Computed values

| crystal | space group | functional | remark | enthalpy of mixing ΔH_mix from the Fm-3m end members BaO and BaTe [meV per atom] |
|---|---|---|---|---|
| Ba2TeO | P4/mmm | r2SCAN | doubtful: the cell and its end members may not have kept one structure | 559.8 |
| Ba4Te3O | Pm-3m | r2SCAN | doubtful: the cell and its end members may not have kept one structure | 337.0 |